Simulation summary

compound & symmetry & system & method & remark & result \\
\hline
amorphous InGaZnO4 (cooled at 270 K/ps) & - & In atom (neighbours O at 2.02, 2.03, 2.15, 2.32 and 2.42 Å; nearest metal In at 3.12 Å; 2.77 Å from the defect) at an O vacancy (charge +1; the missing O was bonded to 3 In and 1 Ga; nearest metals In at 2.1 Å, In at 2.3 Å, Ga at 2.7 Å, In at 2.8 Å and In at 3.6 Å) & HSE06 on r2SCAN geometries & not checked against measurements; a learned potential made the glass; it may ionize in a larger cell; this method's Ga and In couplings were 30 to 70% too small in two measured radicals; the isotropic part lacks core polarization; this form is never the stable one in HSE06 & isotropic hyperfine parameter a for In-115 221 MHz; A$_{min}$(¹¹⁵In) (hyperfine principal value of smallest magnitude) 219 MHz; ¹¹⁵In A-tensor principal value (middle by absolute value) 221 MHz; principal value of A(¹¹⁵In) with the largest magnitude 223 MHz \\
(2×1)-reconstructed Si(100) surface with each dimer atom capped by a single H & - & band of the C-C stretch of CH3 bonded to C (mixed with the wag of CH2 bonded to C and Si; one mode per cell) at the reacting site after the step Si-H* + Si(nPr)(OMe)3 → Si-Si(nPr)(OMe)2* + MeOH, simulation cell of 1.2 nm² & r2SCAN+rVV10 & the product may have lower forms & harmonic wavenumber 1048 cm⁻¹ \\
otherwise bare β2(2×4)-reconstructed GaAs(001) surface & - & reaction AsH3(g) + CH3* → AsH2* + CH4(g) (exchange with a surface group; the molecule's H atom bonds to the surface group's C atom, and the rest of the molecule stays on the surface) at a surface Ga atom at the trench's edge, H on an adjacent As, 2.55 nm² surface cell & ωB97M-V//r2SCAN+rVV10 & not checked against measurements & barrier height referenced to the adsorbed state 1.66 eV; ΔE$_{TS}$ with reactants at infinite separation as reference 0.99 eV; reverse reaction barrier relative to the adsorbed product state 1.45 eV \\
sinoite (Si$_{2}$N$_{2}$O) & - & complex formed by a hydrogen interstitial and a hydrogen interstitial, ground-state configuration in each charge state & HSE06 & not checked against measurements & ΔE$_{f}$ (q = 0) at a hydrostatic volume change ΔV/V$_{0}$ = -1.5% 76 meV; ΔE$_{f}$ (q = 0) at a hydrostatic volume change ΔV/V$_{0}$ = +1.5% -64 meV; change in defect formation energy at -2% biaxial strain in the (001) plane for charge state 0 207 meV; change in defect formation energy at +2% biaxial strain in the (001) plane for charge state 0 -128 meV; formation energy relative to the unstrained crystal at -1% strain under [100] uniaxial stress, defect charge 0 10 meV; formation energy relative to the unstrained crystal at +1% strain under [100] uniaxial stress, defect charge 0 -9 meV \\
methylated amorphous SiO$_{2}$ with 2.8 × 10¹⁴ Si-CH$_{3}$/cm² and 1.4 × 10¹⁴ OH/cm² (SiOCH model) & - & reaction O-H* + Si3H8 → O-SiH(SiH3)2* + H2, supercell area of 1.45 nm² & r2SCAN+rVV10 & this method missed its lab check on barriers; one patch of a glass that a learned potential made; the slab may have a lower form & surface reaction barrier starting from the adsorbed state 1.59 eV; ΔE‡ relative to the separated reactants 1.11 eV \\
CH$_{3}$C(O)$_{2}$CHC(CH$_{3}$)O* dissociation to acac* and O* on Mo(111) & - & acac: acetylacetonate & non-spin-polarized r2SCAN+rVV10//rev-vdW-DF2 & the same calculation in rev-vdW-DF2 missed its lab check; these minima needn't be the lowest & forward energy barrier measured from the nearest reactant-side minimum along the reaction path 0.209 eV; reverse barrier from the local minimum just after the transition state 0.186 eV \\
3C-SiC & F-43m & interstitial N, neutral, 1 unpaired electron, 1e20 defects/cm³ & r2SCAN + T-matrix and Boltzmann transport & this method missed its lab check; leaves out scattering by the defect's spin or reorientation; may not be converged in the phonon mesh & phononic thermal conductivity k$_{ph}$ at 200 K 364 W m-1 K-1; phononic thermal conductivity k$_{ph}$ at 400 K 191 W m-1 K-1; phononic thermal conductivity k$_{ph}$ at 600 K 134 W m-1 K-1 \\
the gas-phase dissociation MoF2Cl2⁺ → MoF2Cl + Cl⁺ & - & - & ωB97M-V//ωB97X-D3(BJ) & not checked against measurements & dissociation energy at 0 K 7.06 eV \\